Computed values

r2SCAN+rVV10 predicts that the etch step (*Si)SiH(OH)2 + HCl(g) → *SiH + SiHCl(OH)2(g) (HCl breaking the last Si-Si back bond) on H-terminated Si(111) (one H per surface Si atom) (simulation cell of 1.15 nm²) has a Si-Cl distance at the transition state (a bond that the reaction forms) of 2.78 Å, a Si-H distance at the transition state (a bond that the reaction forms) of 1.77 Å, a scissile Cl–H bond length in the transition structure of 1.77 angstrom, a TS bond distance of the Si–Si bond cleaved in the reaction of 2.66 angstrom and a ν$_{imag}$(TS) (lower bound) of 651 1/cm. r2SCAN+rVV10 gives the etch step (*Si)SiCl3 + Cl(g) → *Si• + SiCl4(g) (Cl• breaking the last Si-Si back bond; once the site has reacted with 2 Cl2) on Si0.5Ge0.5(100)-(2×1), with one Cl on each dimer atom (1.22 nm² cell) (remark: includes the strain of a crowded layer; one random arrangement of the alloy) a silicon-chlorine distance in the transition-state geometry, for the bond that forms of 2.84 angstrom, a Si-Si distance at the transition state, a bond that the reaction breaks of 2.58 angstrom and a lower bound on ν‡, the imaginary frequency at the saddle point of 247 1/cm.